We ran PBEsol on HSE06 geometries on a Si_Al-Hf_Al pair in 2H-aluminum nitride (charge +1, spin 1/2, about C1 symmetry, nucleus: Al with 4 N at 1.88 to 1.91 Å, 5.33 Å from the atom with the most spin) (remark: sensitive to the k-mesh; rough, as it's sensitive to the k-mesh; the isotropic part lacks core polarization) and found that its ²⁷Al isotropic hyperfine coupling constant is 24.1 MHz and its ²⁷Al dipolar hyperfine coupling b (A∥ = a_iso + 2b) is 0.67 MHz. When a Zn_Al-Ge_Al pair in alpha-alumina in R-3c (charge +1, spin 1/2, about C1 symmetry, nucleus: Al with 6 O at 1.85 to 1.95 Å, 1.86 Å from the atom with the most spin) is calculated with HSE06 (remark: the isotropic part lacks core polarization), the ²⁷Al isotropic hyperfine coupling constant is -10.8 MHz and the ²⁷Al dipolar hyperfine coupling b (A∥ = a_iso + 2b) is -0.42 MHz.